{"compound": "cubic CsRbZnSe", "space_group": "No. 216", "method": "revM11", "calculated band gap [eV]": 6.77}
{"compound": "cubic Hg₃PbS₄", "space_group": "No. 215", "method": "MS1", "calculated band gap [eV]": 0.76}
{"compound": "rhombohedral ordered Mg₀.₈₇₅Cd₀.₁₂₅O", "space_group": "No. 166", "method": "mTASK", "calculated band gap [eV]": 3.99}
{"compound": "Sm2ZnAl", "space_group": "Cmmm", "method": "hybrid DFT (HSE06)", "calculated band gap [eV]": 0.00}